DFT results

- NaLiLa2Ti4O12 (space group I4/mmm): r2SCAN meta-GGA (remark: doubtful: the cell and its end members may not have kept one structure) enthalpy of mixing ΔH$_{mix}$ from the P4/mmm end members NaLaTi$_{2}$O$_{6}$ and LiLaTi$_{2}$O$_{6}$ 0.054 meV atom⁻¹